Simulation summary

Calculations on La<sub>2</sub>Os<sub>2</sub>I (space group No. 194) with DFT-r2SCAN yield a net moment of 0.00 μB per atom.